compound & case & functional & remark & log10 of the site-normalized net reaction rate in s⁻¹ at 150 °C, with competing channels neglected & log10 of the site-normalized net reaction rate in s⁻¹ at 250 °C, with competing channels neglected & log10 of the site-normalized net reaction rate in s⁻¹ at 350 °C, with competing channels neglected & log10 of the site-normalized net reaction rate in s⁻¹ at 450 °C, with competing channels neglected \\
\hline
amorphous SiO2 with Si-bound CH3 groups at an areal density of 4.1 nm⁻² & reaction HfCl4 → HfCl3* + Cl* (opening one of the surface's Si-O bonds), surface cell area 1.45 nm², p = 10 Pa & transition-state theory on rev-vdW-DF2//r²SCAN+rVV10 & this method missed its lab check on sticking probabilities; an unconfirmed saddle; may include the release of crowding strain; one patch of a glass that a learned potential made; the slab may have a lower form; with estimated vibrations & -13.3 & -10.7 & -8.9 & -7.6 \\